First-principles data

- Al2AsN (space group Cm, no. 8), Ga(Al) (site 3 of 4), substitution level 1/16: r²SCAN unit-cell edge length a 12.91 Å, lattice constant b 3.557 Å, c 6.123 Å, average distance from the impurity site to its closest neighbour 1.992 Å, atomic volume change ΔΩ/Ω_0 0.097 %
- Mg4ZnCd2O7 (space group Cm, no. 8): GGA-PBE E_f -1.94 eV atom⁻¹
- PbHfO3 (space group Pbam), neutral Pb vacancy (8-fold site), 40-atom cell: GGA-PBEsol (remark: doubtful: the moment doesn't fit the electron count, so bands are partly filled on this k-mesh) net magnetic moment of the simulation cell (spin only) 0.651 Bohr magnetons, maximum local spin moment 0.061 Bohr magnetons
- wurtzite zinc(II) sulfide, (11-20)-oriented surface, 3.8 Å thick layer: vdW-DF2 VBM depth below vacuum 6.68 eV; vs lab value: ZnS (phase not stated): ionisation energy = 7.5 eV (photothreshold)